compound  space group  theory  result
Zn3In5  P-1  DFT-r2SCAN  zinc 3d density of states at the Fermi energy per eV per zinc atom 0.008; indium 5s density of states at the Fermi energy per eV per indium atom 0.098; indium 5p density of states at the Fermi energy per eV per indium atom 0.36
Na2Lu(CO3)2F  C2/c, no. 15  DFT-r2SCAN  hole effective mass along the b axis 24 m0